Relaxed structures from a DFT study of cleavage through a sheet of Y on Ga sites in the (10-10) plane of GaN (P63mc); wurtzite structure, 1.51 Y per nm² or 1 per 4 primitive cells of the plane, neutral cell, cut between atomic planes 1.84 Å apart, with Ga and N outermost on both sides

They can include metastable forms, forms that only their symmetry keeps from distorting, and reference structures, such as a clean host or a free molecule. Many lattices were held, and may come from another functional. Learned potentials proposed many of the starting structures, and made any amorphous part.

A periodic cell of the crystal with a sheet of the guest (31 Ga, 32 N and 1 Y atoms), relaxed in r2SCAN with its height free:
64
Lattice="6.3748 -5.1918 0 6.3748 5.1918 0 0 0 11.149" pbc="T T T"
N 3.199 -1.956 0.917
N 9.554 -1.956 0.917
Ga 3.185 0.005 0.927
Ga 9.567 0.005 0.927
N 6.376 3.185 0.927
Ga 6.376 5.14 0.939
Ga 6.376 0.04 0.997
N 6.376 -1.88 1.168
Ga 4.767 -2.592 1.921
Ga 7.985 -2.592 1.921
N 1.589 0.635 1.863
N 11.163 0.635 1.863
N 4.759 0.654 1.878
N 7.994 0.654 1.878
Ga 4.771 2.598 1.858
Ga 7.981 2.598 1.858
Ga 1.593 0.003 3.715
Ga 4.777 -0.001 3.722
Ga 7.976 -0.001 3.722
Ga 11.16 0.003 3.715
N 4.79 3.24 3.697
N 7.962 3.24 3.697
N 4.763 -1.955 3.754
N 7.99 -1.955 3.754
N 6.376 -4.547 4.647
N 3.185 0.642 4.642
N 6.376 0.639 4.64
N 9.567 0.642 4.642
Ga 3.211 2.596 4.634
Ga 6.376 2.599 4.63
Ga 9.541 2.596 4.634
Ga 6.376 -2.59 4.651
Ga 6.376 -5.185 6.495
N 3.157 -1.952 6.456
N 6.376 -1.961 6.503
N 9.596 -1.952 6.456
Ga 3.186 0 6.483
Ga 6.376 0 6.49
Ga 9.566 0 6.483
N 6.376 3.244 6.477
Ga 4.736 -2.589 7.378
Ga 8.016 -2.589 7.378
N 1.599 0.636 7.432
N 11.153 0.636 7.432
N 4.781 0.653 7.403
N 7.972 0.653 7.403
Ga 4.79 2.6 7.406
Ga 7.962 2.6 7.406
N 4.587 -1.879 9.155
N 8.166 -1.879 9.155
Ga 4.732 0.039 9.25
Ga 8.02 0.039 9.25
Ga 1.597 -0.055 9.273
Ga 11.155 -0.055 9.273
N 4.812 3.185 9.266
N 7.94 3.185 9.266
N 6.376 -4.727 10.223
Y 6.376 -2.522 10.227
N 3.163 0.647 10.228
N 6.376 0.561 10.227
N 9.589 0.647 10.228
Ga 3.23 2.6 10.204
Ga 6.376 2.562 10.218
Ga 9.523 2.6 10.204

A slab (31 Ga, 32 N and 1 Y atoms), relaxed in r2SCAN with the first 16 atoms held:
64
Lattice="6.3748 -5.1918 0 6.3748 5.1918 0 0 0 21.7" pbc="T T F"
N 6.375 -4.552 9.93
Ga 3.187 -2.597 9.93
Ga 6.375 -2.597 9.93
N 3.187 0.64 9.93
N 6.375 0.64 9.93
N 9.562 0.64 9.93
Ga 3.187 2.595 9.93
Ga 6.375 2.595 9.93
N 3.187 -1.956 11.771
N 6.375 -1.956 11.771
N 9.562 -1.956 11.771
Ga 0 -0.001 11.771
Ga 3.187 -0.001 11.771
Ga 6.375 -0.001 11.771
Ga 9.562 -0.001 11.771
N 6.375 3.235 11.771
N 3.187 -1.965 6.282
N 6.375 -1.965 6.282
N 9.562 -1.965 6.282
N 6.375 3.227 6.281
Ga 3.187 -0.169 6.524
Ga 6.375 -0.169 6.524
Ga 9.562 -0.169 6.524
Ga 6.375 5.023 6.524
Ga 4.781 -2.587 7.08
Ga 7.968 -2.587 7.08
Ga 4.782 2.605 7.079
Ga 7.968 2.605 7.079
N 1.594 0.654 7.153
N 4.781 0.654 7.153
N 7.968 0.654 7.153
N 11.156 0.654 7.153
N 4.781 -1.972 9.02
N 7.968 -1.972 9.02
N 4.782 3.22 9.02
N 7.968 3.22 9.02
Ga 1.594 -0.028 9.057
Ga 4.781 -0.028 9.056
Ga 7.969 -0.028 9.056
Ga 11.156 -0.028 9.057
Ga 4.783 2.59 12.637
Ga 7.967 2.59 12.637
Ga 4.797 -2.628 12.675
Ga 7.952 -2.628 12.675
N 1.592 0.616 12.692
N 4.782 0.641 12.674
N 7.967 0.641 12.674
N 11.158 0.616 12.692
N 4.714 -1.939 14.521
N 8.036 -1.939 14.521
Ga 1.542 0.033 14.639
Ga 4.731 -0.008 14.567
Ga 8.019 -0.008 14.567
Ga 11.207 0.033 14.639
N 4.83 3.236 14.553
N 7.919 3.236 14.553
Ga 3.23 2.421 15.125
Ga 9.52 2.421 15.125
Ga 6.375 2.335 15.183
N 6.375 0.507 15.445
N 3.174 0.63 15.438
N 9.575 0.63 15.438
N 6.375 -4.499 15.478
Y 6.375 -2.444 15.887
